DFT results

crystal  symmetry  system  method  result  experiment
P3Sn  R-3m  -  LDA  density of electronic states g(E) within roughly 0.4 eV on either side of the Fermi level 0.220 states/eV per atom  -
BGaSb2  R3m  silicon incorporated on the antimony sublattice (SiSb) (next to 3 B and 1 Ga), on 1 of 14 sublattice sites  PBEsol  density of electronic states g(E) within roughly 0.4 eV on either side of the Fermi level 0.112 states/eV per atom  -
CGe5Si5Sn  Pm  neutral carbon antisite on the germanium site (CGe) (site 1 of 5), 24-atom supercell  PBE  density of electronic states g(E) within roughly 0.4 eV on either side of the Fermi level 0.175 states/eV per atom  -
C5GeSi4Sn2  P3m1  neutral vacancy on the silicon sublattice (VSi) (site 1 of 4), 36-atom supercell  LDA  density of electronic states g(E) within roughly 0.4 eV on either side of the Fermi level 0.113 states/eV per atom  -
AsCdTe3  C2/m  -  LDA  density of electronic states g(E) within roughly 0.4 eV on either side of the Fermi level 0.316 states/eV per atom  -
AlC4SiTi6  P-6m2  oxygen incorporated on the carbon sublattice (OC) (site 1 of 2), on 1 of 16 sublattice sites  PBEsol  density of electronic states g(E) within roughly 0.4 eV on either side of the Fermi level 0.332 states/eV per atom  -
N4NbTaZr2  Pmm2  -  PBEsol  density of electronic states g(E) within roughly 0.4 eV on either side of the Fermi level 0.340 states/eV per atom  -
Ca6BiSiN2  Fm-3m  neutral Bi-on-Si antisite, 40-atom cell  PBEsol  density of electronic states g(E) within roughly 0.4 eV on either side of the Fermi level 0.389 states/eV per atom  -
MoN2Ti  P-6m2  +0.8% biaxial strain in the (0001) plane  LAK  density of electronic states g(E) within roughly 0.4 eV on either side of the Fermi level 0.281 states/eV per atom  -
L12 Pd3Fe  Pm-3m  -  PBE  density of electronic states g(E) within roughly 0.4 eV on either side of the Fermi level 1.035 states/eV per atom; spin polarization near the Fermi level -46.88 %; max. atomic spin moment ms 3.293 μ_B  ordered moment 2.73 μB (Cu3Au type, for Fe, 300 K, neutron diffraction and magnetization)
Au3Nb  Fm-3m  -  PBE  density of electronic states g(E) within roughly 0.4 eV on either side of the Fermi level 0.506 states/eV per atom; highest zone-center phonon frequency of the computed cell 139.8 cm^-1; free-carrier plasma energy averaged over all directions 4.156 eV; ⟨ρλ⟩ (orientational average) 14.49 10⁻¹⁶ Ω m²  -
Hf3S5Te5Zr2  P3m1  -  PBE  density of electronic states g(E) within roughly 0.4 eV on either side of the Fermi level 0.250 states/eV per atom  -
CaGe2Pd2  I4/mmm  lead incorporated on the germanium sublattice (PbGe), on 1 of 10 sublattice sites  r2SCAN  density of electronic states g(E) within roughly 0.4 eV on either side of the Fermi level 0.433 states/eV per atom  -
CNNbW  P3m1  tin incorporated on the tungsten sublattice (SnW), on 1 of 9 sublattice sites  PBE  density of electronic states g(E) within roughly 0.4 eV on either side of the Fermi level 0.332 states/eV per atom  -
Mo2S8TaTi  Pmm2  chlorine incorporated on the sulfur sublattice (ClS) (next to 1 Mo and 2 Ti), on 1 of 32 sublattice sites  GFN1-xTB (tight binding)  density of electronic states g(E) within roughly 0.4 eV on either side of the Fermi level 0.697 states/eV per atom  -
La4Sb3  I-43d  -  WC  density of electronic states g(E) within roughly 0.4 eV on either side of the Fermi level 0.890 states/eV per atom  -
IrO4Ru  P-421m  neutral ruthenium antisite on the iridium site (RuIr), 24-atom supercell  PBEsol  density of electronic states g(E) within roughly 0.4 eV on either side of the Fermi level 0.525 states/eV per atom  -
CGe7  P3m1  gallium incorporated on the germanium sublattice (GaGe) (site 5 of 7), 14.3% Ga-doped  GFN1-xTB (tight binding)  density of electronic states g(E) within roughly 0.4 eV on either side of the Fermi level 0.238 states/eV per atom  -
hP12-WB2  P63/mmc  -  PBE  density of electronic states g(E) within roughly 0.4 eV on either side of the Fermi level 0.282 states/eV per atom  -
Ge5SiSn4  R3m  nitrogen incorporated on the germanium sublattice (NGe) (next to 3 Ge and 1 Sn), 20% N-doped  rev-vdW-DF2  density of electronic states g(E) within roughly 0.4 eV on either side of the Fermi level 0.283 states/eV per atom  -
C4NbTa2Ti  P2/m  -  LDA  density of electronic states g(E) within roughly 0.4 eV on either side of the Fermi level 0.327 states/eV per atom  -
Nb2PdS3Se3  -  2D sheet  PBEsol  density of electronic states g(E) within roughly 0.4 eV on either side of the Fermi level 0.185 states/eV per atom  -
Ti  P6/mmm  neutral titanium self-interstitial (Ti_i), 36-atom supercell  LDA  density of electronic states g(E) within roughly 0.4 eV on either side of the Fermi level 1.135 states/eV per atom  -
CsMn2P2  I4/mmm  potassium incorporated on the cesium sublattice (KCs), on 1 of 5 sublattice sites  r2SCAN  density of electronic states g(E) within roughly 0.4 eV on either side of the Fermi level 0.516 states/eV per atom; spin polarization near the Fermi level -41.49 %; total magnetic moment per cell 20.14 μ_B; max. atomic spin moment ms 2.035 μ_B  -